We ran r2SCAN on Ba<sub>3</sub>Cu<sub>2</sub>O<sub>6</sub> [I4/mmm, tetragonal] and found that its density of states N(E) averaged over approximately E<sub>F</sub> ± 0.4 eV is 0.623 states/eV per atom.
We ran vdW-DF2 on a Na<sub>Zr</sub> center (9-fold site) in Zr<sub>3</sub>Ga<sub>5</sub> [Cmcm, orthorhombic] (1 of 12 replaced) and found that its density of states N(E) averaged over approximately E<sub>F</sub> ± 0.4 eV is 0.466 states/eV per atom.
When an Al<sub>Pt</sub> center (next to 1 Au, 10 Pt and 1 Sn) in Pt<sub>4</sub>AuSn [P2<sub>1</sub>/m, monoclinic] (1 of 16 replaced) is calculated with LDA, the density of states N(E) averaged over approximately E<sub>F</sub> ± 0.4 eV is 0.477 states/eV per atom.
We ran SCAN+rVV10 on a V<sub>Sb</sub><sup>×</sup> center (4-fold site) in Ca<sub>2</sub>Pd<sub>4</sub>ZnSb<sub>3</sub> [P-4m2, tetragonal] (30 atoms/cell) and found that its density of states N(E) averaged over approximately E<sub>F</sub> ± 0.4 eV is 0.489 states/eV per atom.
We ran HSE06 on a Ga<sub>Si</sub> center in beta-ZrSi [Cmcm, orthorhombic] (1 of 12 replaced) and found that its density of states N(E) averaged over approximately E<sub>F</sub> ± 0.4 eV is 0.244 states/eV per atom.
We ran r2SCAN on Hf<sub>2</sub>ZrNbN<sub>4</sub> [I-4m2, tetragonal] and found that its density of states N(E) averaged over approximately E<sub>F</sub> ± 0.4 eV is 0.367 states/eV per atom.
We ran HSE06+D3(BJ) on Hf<sub>3</sub>S<sub>4</sub>Te<sub>2</sub> [P3m1, trigonal] and found that its density of states N(E) averaged over approximately E<sub>F</sub> ± 0.4 eV is 0.142 states/eV per atom.
We ran r2SCAN+SOC on a Cl<sub>Se</sub> center (site 4 of 6) in a sheet of PdZrWSe<sub>6</sub> (1 of 18 replaced) and found that its density of states N(E) averaged over approximately E<sub>F</sub> ± 0.4 eV is 0.238 states/eV per atom.